Relaxed structures from a DFT study of these cases:
- a Si vacancy with added 2 H near the interface of nitrided SiO2 on 4H-SiC(11-20)
- a Si vacancy near the interface of nitrided SiO2 on 4H-SiC(11-20)

They can include metastable forms and reference structures, such as a clean host or a free molecule. Learned potentials proposed many of the starting structures, and made any amorphous part.

A periodic cell (C68H6N12O60Si106, charge +1, net moment 1 μB), relaxed in r2SCAN:
252
Lattice="10.6618 0 0 0 10.0772 0 0.2082 1.0451 27.3764" pbc="T T T"
Si 2.644 0.162 0.59
C 2.734 2.122 0.556
Si 0.959 2.871 0.627
Si 8.025 0.391 0.718
Si 9.96 5.377 0.67
Si 6.204 7.807 0.701
C 6.312 9.68 0.696
Si 6.277 2.844 0.773
N 0.885 4.634 0.846
Si 4.597 5.277 0.768
Si 0.945 7.833 0.762
N 1.015 9.596 0.846
N 7.863 2.141 0.904
N 6.221 4.596 0.891
N 4.632 7.028 0.903
N 10.02 7.127 0.892
C 0.052 2.118 2.128
C 8.945 4.658 2.117
C 7.214 7.162 2.143
C 3.628 9.65 2.124
Si 0.085 0.229 2.163
Si 5.385 0.254 2.193
C 5.358 2.137 2.24
Si 3.593 2.735 2.194
Si 8.923 2.768 2.167
C 3.593 4.632 2.214
Si 1.83 5.263 2.193
Si 7.175 5.275 2.187
C 1.884 7.144 2.214
Si 3.654 7.743 2.2
Si 8.989 7.789 2.17
C 8.972 9.691 2.152
Si 2.729 0.209 3.703
Si 8.079 0.238 3.726
C 2.705 2.108 3.724
C 8.075 2.14 3.746
Si 0.93 2.742 3.714
C 0.946 4.634 3.743
Si 9.833 5.272 3.715
C 9.841 7.173 3.742
Si 0.968 7.783 3.745
Si 6.309 7.788 3.721
C 0.948 9.676 3.737
C 6.296 9.681 3.725
Si 6.282 2.757 3.755
C 6.296 4.65 3.753
Si 4.506 5.264 3.752
C 4.528 7.165 3.762
Si 0.07 0.228 5.275
Si 5.403 0.229 5.265
C 0.062 2.122 5.273
C 5.392 2.124 5.287
Si 3.612 2.741 5.267
Si 8.95 2.75 5.28
C 3.617 4.631 5.287
C 8.952 4.639 5.269
Si 1.84 5.262 5.275
Si 7.177 5.271 5.279
C 1.854 7.16 5.283
C 7.188 7.166 5.267
Si 3.631 7.787 5.282
Si 8.962 7.788 5.274
C 3.623 9.676 5.263
C 8.955 9.677 5.276
C 2.729 2.124 6.821
C 8.059 2.123 6.825
Si 0.953 2.746 6.809
Si 6.282 2.747 6.818
C 0.958 4.634 6.822
C 6.288 4.636 6.823
Si 4.513 5.268 6.817
Si 9.846 5.266 6.805
C 4.519 7.165 6.826
C 9.854 7.16 6.814
Si 0.969 7.785 6.813
Si 6.293 7.788 6.797
C 0.956 9.674 6.827
C 6.284 9.676 6.812
Si 2.732 10.307 6.807
Si 8.061 10.306 6.81
Si 1.852 5.265 8.35
Si 7.182 5.271 8.345
C 7.182 7.165 8.331
Si 8.962 7.778 8.337
Si 5.396 10.298 8.348
C 5.394 2.119 8.363
C 10.724 2.119 8.357
Si 8.948 2.741 8.357
Si 3.619 2.752 8.359
C 3.629 4.641 8.364
C 8.955 4.629 8.354
C 1.868 7.161 8.353
Si 3.642 7.792 8.362
C 3.613 9.682 8.364
C 8.947 9.668 8.361
Si 10.721 10.304 8.36
C 2.723 2.143 9.917
C 8.049 2.107 9.906
Si 0.941 2.74 9.894
Si 6.277 2.757 9.887
C 0.966 4.627 9.897
C 6.296 4.646 9.896
Si 4.522 5.281 9.893
Si 9.853 5.25 9.881
C 9.873 7.148 9.87
C 4.547 7.176 9.924
Si 0.975 7.78 9.874
Si 6.33 7.759 9.89
C 0.937 9.672 9.921
C 6.281 9.652 9.904
Si 2.71 10.325 9.895
Si 8.047 10.292 9.889
N 7.327 7.056 11.199
C 10.703 2.096 11.441
C 5.393 2.16 11.435
Si 8.919 2.705 11.449
C 8.948 4.6 11.437
Si 1.87 5.26 11.417
Si 7.202 5.306 11.395
C 1.86 7.166 11.411
Si 8.949 7.725 11.374
Si 3.63 7.831 11.437
C 3.572 9.718 11.444
Si 5.355 10.327 11.398
Si 3.608 2.787 11.457
C 3.668 4.69 11.455
C 8.907 9.616 11.458
Si 10.696 10.275 11.467
Si 9.888 5.202 12.932
C 9.864 7.099 12.914
Si 7.946 10.208 12.949
C 7.995 2.054 13.038
C 2.679 2.157 13.042
Si 0.905 2.696 12.995
Si 6.263 2.806 12.985
C 0.974 4.601 12.968
C 6.352 4.753 13.016
Si 4.563 5.396 13.004
C 4.565 7.351 13.027
Si 0.988 7.749 12.956
C 6.132 9.631 12.961
Si 2.689 10.35 13.002
C 0.921 9.634 13.073
C 5.815 8.176 13.286
H 6.458 7.761 14.05
N 1.991 7.097 14.244
N 10.584 1.932 14.309
N 5.239 2.206 14.283
N 3.553 4.679 14.289
Si 1.93 5.358 14.399
Si 8.91 7.48 14.443
N 8.915 9.44 14.411
Si 5.291 10.515 14.397
Si 9.004 2.679 14.524
Si 3.655 2.928 14.465
Si 7.407 5.399 14.478
Si 3.539 7.877 14.51
C 3.59 9.747 14.527
C 9.092 4.559 14.555
Si 10.649 10.283 14.561
H 8.393 9.716 15.253
H 3.053 10.13 15.403
O 6.357 10.135 15.567
O 1.026 5.05 15.738
O 9.798 6.992 15.747
H 8.434 2.162 15.792
O 6.522 5.104 15.797
Si 10.093 5.369 15.944
O 4.163 7.351 15.915
O 3.138 2.584 15.986
O 0.391 9.866 16.09
O 4.189 4.721 17.094
Si 5.766 5.111 17.217
Si 6.37 10.046 17.169
Si 3.352 3.372 17.41
O 9.613 4.942 17.42
Si 4.613 7.627 17.444
O 5.105 9.162 17.612
O 7.763 9.348 17.552
O 6.424 1.448 17.746
Si 0.53 9.985 17.733
O 5.836 6.62 17.779
O 0.414 1.468 18.093
O 1.925 3.602 18.104
O 6.448 4.031 18.196
O 1.952 9.442 18.259
O 4.252 2.552 18.488
O 3.411 7.353 18.478
O 10.063 9.159 18.556
Si 5.858 2.609 18.697
Si 0.984 2.656 19.028
Si 9.907 4.99 19.017
Si 8.509 9.278 18.997
O 0.444 6.045 19.313
Si 2.734 8.53 19.36
O 10.368 3.52 19.506
O 7.877 8.004 19.754
O 8.623 5.479 19.88
O 8.247 10.591 19.91
O 3.932 9.344 20.063
O 6.337 2.363 20.199
O 1.863 2.101 20.256
O 1.764 7.935 20.505
Si 0.654 6.795 20.744
Si 8.422 6.852 20.748
Si 7.213 1.222 20.952
O 9.884 7.405 21.207
O 6.149 10.165 21.431
Si 4.568 9.784 21.483
Si 2.363 1.82 21.757
O 3.764 1.041 21.878
O 1.038 5.72 21.893
O 7.451 6.613 22.002
O 8.077 1.964 22.101
O 1.18 0.958 22.461
O 4.323 8.569 22.516
O 2.634 3.171 22.611
O 9.697 4.118 22.638
O 7.015 4.21 22.924
Si 8.342 3.276 23.032
Si 0.192 5.158 23.164
Si 6.845 5.787 23.279
O 5.31 6.295 23.546
Si 4.952 7.873 23.831
O 10.189 6.374 23.963
O 6.406 8.525 24.038
Si 1.026 10.834 24.062
Si 2.32 3.389 24.187
O 1.218 4.552 24.245
O 10.137 10.707 24.424
O 1.919 9.582 24.515
O 8.597 2.781 24.558
O 7.703 5.981 24.647
O 1.647 2.056 24.805
O 8.894 8.259 25.048
O 7.562 10.521 25.007
O 3.612 3.731 25.078
Si 9.106 6.66 25.108
O 4.019 8.219 25.121
Si 8.902 1.325 25.185
Si 7.436 8.931 25.188
Si 2.861 9.166 25.76
Si 4.055 3.982 26.608
O 9.544 6.115 26.57
O 6.904 8.39 26.609
O 3.404 10.484 26.607
O 9.18 1.307 26.772
O 5.607 3.463 26.823
H 0.419 3.604 26.773
O 4.122 5.611 26.836
O 1.901 8.359 26.787
H 5.981 11.074 27.183

A periodic cell (C68H6N12O60Si106, charge +2, net moment 2 μB), relaxed in r2SCAN:
252
Lattice="10.6618 0 0 0 10.0772 0 0.2082 1.0451 27.3764" pbc="T T T"
Si 2.637 0.172 0.587
C 2.728 2.131 0.557
Si 0.953 2.88 0.624
Si 8.019 0.4 0.716
Si 9.954 5.387 0.667
Si 6.197 7.817 0.699
C 6.305 9.69 0.698
Si 6.272 2.853 0.771
N 0.878 4.643 0.849
Si 4.591 5.286 0.766
Si 0.938 7.843 0.76
N 7.856 2.15 0.908
N 6.215 4.605 0.893
N 4.626 7.037 0.908
N 10.014 7.136 0.897
N 1.009 9.605 0.85
C 0.046 2.127 2.13
C 8.939 4.667 2.119
C 7.207 7.171 2.147
C 3.621 9.659 2.127
Si 0.077 0.239 2.161
Si 5.378 0.264 2.19
C 5.351 2.146 2.242
Si 3.586 2.744 2.19
Si 8.917 2.777 2.164
C 3.586 4.641 2.216
Si 1.824 5.273 2.19
Si 7.17 5.284 2.184
C 1.877 7.154 2.217
Si 3.647 7.753 2.199
Si 8.982 7.799 2.168
C 8.965 9.7 2.155
Si 2.722 0.218 3.7
Si 8.072 0.247 3.722
C 2.699 2.117 3.726
C 8.068 2.148 3.748
Si 0.924 2.751 3.71
C 0.94 4.643 3.745
Si 4.499 5.273 3.749
Si 9.827 5.281 3.71
C 9.835 7.182 3.745
Si 0.961 7.793 3.742
Si 6.301 7.797 3.717
C 0.942 9.685 3.74
C 6.29 9.689 3.728
Si 6.276 2.765 3.751
C 6.289 4.659 3.755
C 4.521 7.174 3.766
Si 0.064 0.238 5.272
Si 5.395 0.238 5.26
C 0.056 2.131 5.276
C 5.386 2.132 5.289
Si 3.605 2.749 5.263
Si 8.945 2.758 5.275
C 3.611 4.639 5.29
C 8.945 4.647 5.27
Si 1.833 5.271 5.271
Si 7.171 5.279 5.273
C 1.847 7.168 5.287
C 7.181 7.174 5.273
Si 3.623 7.796 5.279
Si 8.956 7.798 5.269
C 3.616 9.684 5.268
C 8.948 9.685 5.279
C 2.723 2.132 6.825
C 8.052 2.131 6.829
Si 0.947 2.754 6.805
Si 6.276 2.754 6.811
C 0.952 4.642 6.825
C 6.281 4.644 6.823
Si 4.504 5.274 6.813
Si 9.842 5.273 6.798
C 4.511 7.172 6.834
C 9.846 7.168 6.817
Si 0.961 7.794 6.808
Si 6.284 7.797 6.788
C 0.949 9.682 6.832
C 6.278 9.683 6.818
Si 2.724 10.317 6.804
Si 8.056 10.316 6.805
Si 1.844 5.271 8.347
Si 7.179 5.269 8.333
C 7.183 7.166 8.339
Si 8.96 7.791 8.328
Si 5.384 10.313 8.339
C 5.386 2.129 8.364
C 10.719 2.128 8.362
Si 8.943 2.746 8.352
Si 3.609 2.76 8.357
C 3.623 4.649 8.368
C 8.95 4.636 8.354
C 1.855 7.168 8.359
Si 3.625 7.803 8.355
C 3.606 9.69 8.371
C 8.943 9.677 8.366
Si 10.718 10.314 8.359
Si 6.286 7.797 9.82
C 8.043 2.115 9.911
C 2.717 2.151 9.925
Si 0.935 2.747 9.895
Si 6.27 2.756 9.881
C 0.96 4.636 9.902
C 6.29 4.652 9.891
Si 9.85 5.248 9.874
Si 4.51 5.283 9.892
C 9.856 7.15 9.87
C 4.537 7.182 9.933
Si 0.97 7.791 9.874
C 0.931 9.68 9.93
C 6.276 9.666 9.909
Si 2.705 10.334 9.901
Si 8.047 10.304 9.886
N 7.306 7.078 11.244
C 10.7 2.109 11.449
C 5.384 2.172 11.436
C 8.948 4.608 11.438
Si 7.197 5.227 11.392
Si 1.856 5.269 11.423
C 1.845 7.177 11.42
Si 3.613 7.84 11.44
Si 9.021 7.762 11.38
Si 5.346 10.346 11.399
Si 8.918 2.706 11.452
Si 3.595 2.796 11.464
C 3.658 4.703 11.46
C 8.903 9.632 11.468
C 3.572 9.723 11.459
Si 10.703 10.293 11.477
H 6.782 7.457 12.113
Si 9.878 5.217 12.947
C 9.857 7.119 12.93
C 7.989 2.068 13.044
Si 0.897 2.711 13.008
Si 6.253 2.804 12.99
C 0.963 4.617 12.977
C 6.338 4.76 13.012
Si 4.543 5.387 13.011
Si 0.991 7.769 12.974
C 6.139 9.634 12.982
Si 7.956 10.23 12.97
Si 2.688 10.362 13.02
C 2.672 2.168 13.053
C 4.579 7.355 13.059
C 5.798 8.195 13.142
C 0.919 9.652 13.088
N 2.006 7.111 14.245
N 10.572 1.954 14.319
N 5.233 2.205 14.284
N 3.543 4.687 14.297
Si 1.919 5.372 14.412
Si 8.869 7.524 14.445
N 8.909 9.468 14.421
Si 5.292 10.521 14.433
Si 8.992 2.704 14.539
Si 3.647 2.933 14.482
Si 7.372 5.43 14.481
C 3.594 9.753 14.542
C 9.066 4.59 14.558
Si 3.544 7.887 14.555
Si 10.65 10.305 14.584
H 8.387 9.742 15.265
H 3.062 10.134 15.424
O 6.362 10.134 15.584
O 0.998 5.091 15.739
O 9.746 7.022 15.746
H 8.416 2.186 15.802
O 6.487 5.124 15.787
O 4.16 7.362 15.948
O 3.138 2.591 15.998
Si 10.063 5.402 15.959
O 0.391 9.875 16.099
O 4.18 4.731 17.099
Si 5.756 5.119 17.229
Si 6.38 10.051 17.194
Si 3.348 3.381 17.431
O 9.589 4.97 17.427
Si 4.619 7.635 17.483
O 5.113 9.169 17.63
O 7.778 9.361 17.559
O 6.421 1.461 17.744
O 5.842 6.624 17.794
Si 0.533 9.991 17.753
O 0.416 1.476 18.095
O 1.916 3.612 18.104
O 6.452 4.033 18.184
O 1.958 9.44 18.256
O 4.254 2.563 18.499
O 3.416 7.357 18.507
O 10.068 9.162 18.569
Si 5.862 2.618 18.707
Si 0.975 2.667 19.036
Si 9.892 5.004 19.03
Si 8.514 9.285 19.016
O 0.432 6.055 19.32
Si 2.729 8.539 19.38
O 10.352 3.527 19.495
O 7.87 8.011 19.757
O 8.607 5.487 19.89
O 8.248 10.6 19.919
O 3.925 9.361 20.073
O 6.346 2.376 20.203
O 1.857 2.115 20.258
O 1.749 7.948 20.514
Si 0.642 6.804 20.755
Si 8.409 6.861 20.76
Si 7.214 1.231 20.965
O 9.871 7.414 21.214
O 6.146 10.176 21.433
Si 4.564 9.8 21.494
Si 2.357 1.833 21.763
O 3.762 1.061 21.881
O 1.029 5.728 21.898
O 7.435 6.624 22.01
O 8.075 1.972 22.113
O 1.177 0.966 22.462
O 4.315 8.584 22.523
O 2.621 3.186 22.612
O 9.69 4.126 22.644
O 7.008 4.219 22.931
Si 8.336 3.287 23.042
Si 0.185 5.166 23.172
Si 6.832 5.794 23.287
O 5.298 6.304 23.554
Si 4.945 7.883 23.836
O 10.181 6.385 23.966
O 6.399 8.535 24.041
Si 1.019 10.842 24.062
Si 2.31 3.4 24.189
O 1.21 4.563 24.255
O 10.13 10.717 24.424
O 1.91 9.59 24.518
O 8.591 2.793 24.569
O 7.693 5.992 24.654
O 1.64 2.064 24.807
O 7.555 10.532 25.018
O 3.606 3.738 25.078
Si 9.097 6.67 25.108
O 4.014 8.228 25.128
O 8.888 8.27 25.054
Si 8.896 1.334 25.187
Si 7.43 8.941 25.189
Si 2.854 9.174 25.759
Si 4.049 3.991 26.605
O 9.534 6.124 26.573
O 6.898 8.397 26.612
O 3.397 10.491 26.611
O 9.179 1.315 26.776
O 5.6 3.471 26.825
H 0.409 3.611 26.774
O 4.115 5.619 26.839
O 1.897 8.367 26.791
H 5.975 11.082 27.183

A periodic cell (C68H6N12O60Si106, charge +2, net moment 2 μB), relaxed in r2SCAN:
252
Lattice="10.6618 0 0 0 10.0772 0 0.2082 1.0451 27.3764" pbc="T T T"
Si 2.639 0.166 0.593
C 2.73 2.124 0.559
Si 0.955 2.873 0.629
Si 8.02 0.391 0.726
Si 9.958 5.38 0.675
Si 6.198 7.81 0.702
C 6.307 9.682 0.701
Si 6.275 2.845 0.775
N 0.881 4.636 0.85
Si 4.593 5.278 0.769
Si 0.94 7.836 0.764
N 7.86 2.141 0.908
N 6.218 4.597 0.893
N 4.627 7.029 0.906
N 10.016 7.13 0.897
N 1.011 9.599 0.851
C 0.048 2.12 2.132
C 8.941 4.659 2.12
C 7.209 7.164 2.146
C 3.623 9.651 2.128
Si 0.08 0.232 2.165
Si 5.38 0.256 2.196
C 5.354 2.138 2.244
Si 3.589 2.737 2.195
Si 8.919 2.769 2.168
C 3.589 4.633 2.217
Si 1.826 5.265 2.194
Si 7.171 5.277 2.188
C 1.879 7.146 2.217
Si 3.649 7.745 2.202
Si 8.984 7.791 2.172
C 8.967 9.692 2.159
Si 2.724 0.21 3.704
Si 8.074 0.239 3.728
C 2.701 2.109 3.728
C 8.07 2.141 3.75
Si 0.926 2.743 3.714
C 0.942 4.636 3.746
Si 9.829 5.274 3.715
C 9.836 7.174 3.746
Si 0.963 7.785 3.745
Si 6.304 7.789 3.721
C 0.944 9.677 3.742
C 6.291 9.681 3.731
Si 6.278 2.758 3.755
C 6.291 4.651 3.756
Si 4.501 5.266 3.752
C 4.523 7.166 3.766
Si 0.066 0.23 5.275
Si 5.397 0.23 5.266
C 0.057 2.123 5.277
C 5.387 2.124 5.291
Si 3.607 2.742 5.267
Si 8.946 2.751 5.279
C 3.612 4.631 5.291
C 8.947 4.64 5.272
Si 1.835 5.263 5.274
Si 7.172 5.272 5.277
C 1.849 7.16 5.287
C 7.183 7.167 5.271
Si 3.626 7.787 5.282
Si 8.957 7.789 5.273
C 3.618 9.676 5.269
C 8.95 9.678 5.282
C 2.724 2.124 6.827
C 8.054 2.123 6.829
Si 0.948 2.747 6.807
Si 6.277 2.747 6.815
C 0.952 4.635 6.825
C 6.282 4.636 6.825
Si 4.507 5.268 6.815
Si 9.841 5.267 6.802
C 4.514 7.165 6.832
C 9.849 7.161 6.817
Si 0.963 7.785 6.811
Si 6.288 7.789 6.795
C 0.952 9.674 6.833
C 6.28 9.676 6.821
Si 2.727 10.308 6.808
Si 8.057 10.307 6.809
Si 1.846 5.265 8.347
Si 7.176 5.272 8.34
C 7.177 7.166 8.333
Si 8.957 7.778 8.333
Si 5.39 10.298 8.349
C 5.388 2.119 8.366
C 10.719 2.12 8.362
Si 8.943 2.742 8.352
Si 3.612 2.752 8.357
C 3.622 4.641 8.368
C 8.949 4.63 8.356
C 1.863 7.161 8.357
Si 3.636 7.791 8.36
C 3.61 9.681 8.374
C 8.944 9.668 8.367
Si 10.718 10.305 8.359
C 2.716 2.142 9.927
C 8.042 2.107 9.909
Si 0.935 2.741 9.893
Si 6.271 2.759 9.878
C 0.958 4.627 9.901
C 6.287 4.646 9.897
Si 4.514 5.278 9.89
Si 9.846 5.252 9.876
C 9.869 7.149 9.871
C 4.543 7.174 9.931
Si 0.97 7.781 9.87
Si 6.326 7.756 9.887
C 6.28 9.649 9.918
C 0.936 9.672 9.93
Si 2.708 10.324 9.899
Si 8.045 10.294 9.886
N 7.324 7.054 11.197
C 10.696 2.098 11.449
C 5.382 2.161 11.435
Si 8.915 2.71 11.438
C 8.938 4.601 11.439
Si 1.857 5.261 11.416
Si 7.195 5.308 11.386
C 1.851 7.168 11.417
Si 8.944 7.722 11.366
Si 3.626 7.824 11.432
Si 5.357 10.331 11.395
Si 3.595 2.79 11.458
C 3.656 4.691 11.46
C 8.905 9.615 11.463
C 3.579 9.714 11.464
Si 10.694 10.279 11.465
Si 9.873 5.208 12.93
C 9.848 7.104 12.915
Si 7.958 10.213 12.942
C 7.978 2.056 13.04
Si 0.892 2.703 12.999
Si 6.254 2.825 12.957
C 0.959 4.605 12.973
C 6.335 4.753 13.011
Si 4.549 5.386 12.999
Si 0.973 7.753 12.954
C 6.147 9.616 13.015
Si 2.678 10.35 13.006
C 2.668 2.156 13.063
C 4.587 7.344 13.053
C 0.918 9.639 13.085
C 5.811 8.174 13.188
N 1.981 7.104 14.237
N 10.56 1.941 14.323
N 5.227 2.221 14.271
N 3.535 4.689 14.298
Si 5.223 10.548 14.338
Si 1.906 5.367 14.401
Si 8.863 7.49 14.419
N 8.913 9.448 14.415
Si 8.992 2.706 14.501
Si 3.632 2.949 14.481
Si 7.365 5.425 14.467
Si 3.53 7.854 14.51
C 9.061 4.578 14.556
C 3.59 9.733 14.558
Si 10.649 10.289 14.57
H 8.439 9.696 15.288
H 3.049 10.123 15.427
H 6.855 1.261 15.63
O 0.993 5.082 15.738
O 9.735 7.012 15.739
O 6.402 10.461 15.663
H 8.378 2.181 15.773
O 6.512 5.096 15.805
Si 10.058 5.395 15.948
O 4.122 7.291 15.905
O 3.17 2.59 16.017
O 0.386 9.877 16.099
O 4.186 4.742 17.116
Si 5.765 5.123 17.228
Si 6.326 10.059 17.331
Si 3.339 3.4 17.442
O 9.587 4.975 17.426
Si 4.566 7.59 17.421
O 5.039 9.159 17.452
O 7.718 9.354 17.603
Si 0.525 10.008 17.746
O 5.826 6.643 17.775
O 6.367 1.45 17.892
O 0.398 1.492 18.091
O 1.9 3.624 18.1
O 6.443 4.046 18.216
O 1.946 9.465 18.276
O 3.382 7.359 18.469
O 4.227 2.611 18.557
O 10.045 9.186 18.555
Si 5.823 2.674 18.805
Si 0.959 2.681 19.036
Si 9.893 5.023 19.025
Si 8.512 9.303 19.053
O 0.437 6.069 19.32
Si 2.73 8.542 19.37
O 10.341 3.544 19.5
O 7.867 8.037 19.796
O 8.61 5.514 19.885
O 8.234 10.637 19.922
O 3.977 9.325 20.031
O 1.836 2.123 20.257
O 6.337 2.431 20.287
O 1.767 7.952 20.517
Si 0.653 6.811 20.759
Si 8.42 6.872 20.78
Si 7.213 1.254 21.001
O 9.885 7.433 21.213
O 6.145 10.184 21.426
Si 4.567 9.784 21.478
O 3.742 1.036 21.83
Si 2.344 1.828 21.758
O 1.032 5.731 21.898
O 7.45 6.623 22.025
O 8.092 1.967 22.144
O 1.169 0.963 22.461
O 4.322 8.572 22.507
O 2.637 3.17 22.613
O 9.702 4.125 22.655
O 7.019 4.218 22.939
Si 8.35 3.291 23.069
Si 0.195 5.17 23.18
Si 6.839 5.793 23.302
O 5.304 6.303 23.552
Si 4.947 7.882 23.835
O 10.184 6.386 23.969
O 6.399 8.539 24.035
Si 1.015 10.841 24.066
Si 2.323 3.395 24.192
O 1.233 4.57 24.248
O 10.127 10.717 24.424
O 1.913 9.592 24.515
O 8.602 2.798 24.593
O 7.698 5.99 24.665
O 1.635 2.067 24.803
O 8.886 8.271 25.049
O 7.555 10.535 25.011
O 3.618 3.726 25.079
Si 9.102 6.673 25.118
O 4.01 8.228 25.116
Si 8.898 1.33 25.2
Si 7.428 8.944 25.19
Si 2.852 9.173 25.762
Si 4.054 3.982 26.611
O 9.542 6.123 26.574
O 6.893 8.396 26.607
O 3.398 10.489 26.609
O 9.181 1.297 26.784
O 5.605 3.463 26.826
H 0.413 3.605 26.776
O 4.119 5.611 26.838
O 1.894 8.364 26.787
H 5.976 11.078 27.188
